Calculated properties

* the gas-phase reaction TiCp2Cl2 → TiCp2Cl + Cl: a collision-limit estimate on ωB97M-V//PBE0-D3(BJ) (remark: not checked against measurements; unsure, as CCSD(T) disagrees) log10 k_∞ (s⁻¹), upper bound, 200 °C -14.1, log10 k_∞ (s⁻¹), upper bound, 300 °C -8.6, log10 k_∞ (s⁻¹), upper bound, 400 °C -4.8
* amorphous In-Zn oxide (In:Zn = 1:1), O atom (bonded to 3 In and 1 Zn; 2.70 Å from the defect) at an O vacancy holding one H (charge +1; as H on metal; the missing O was bonded to 3 In and 1 Zn; nearest metals Zn at 2.0 Å, In at 2.2 Å, In at 2.2 Å, In at 2.7 Å and Zn at 3.3 Å): DFT-r2SCAN (remark: not checked against measurements; a learned potential made the glass; without the cell's charged background, about 0.2 eV higher per unit of positive charge; with the core hole its sign may differ) initial-state chemical shift of the O 1s binding energy from its mean in the defect-free film 0.61 eV, initial-state contribution to the O 1s binding energy shift, referenced to the same atom with no defect present 0.12 eV